BeCu8Pt16Lu7 (No. 123) by r²SCAN => E_f -0.85 eV per atom
Gd3As5O12 (No. 217) by HSE06 => computed E_gap 4.47 eV
Ta12S7 (No. 13) by r²SCAN => elastic shear modulus 71 GPa, tensile modulus 179 GPa
CrAl16Pb7Se16S16 (No. 3) by HSEsol => computed E_gap 2.64 eV
Ga4Zn4BaCs2Sb8O32 (No. 81) by PBEsol => average volume per atom 12.9 Å3/atom
VTiO4 (No. 51) by r2SCAN+rVV10 => computed E_gap 0.00 eV
Ba3AgCdS3F3 (Pmm2), (100) surface by r²SCAN => surface energy 0.80 J/m^2
MgZn13P4Se8 (P-42m) by r2SCAN+rVV10 => average volume per atom 20.8 Å3/atom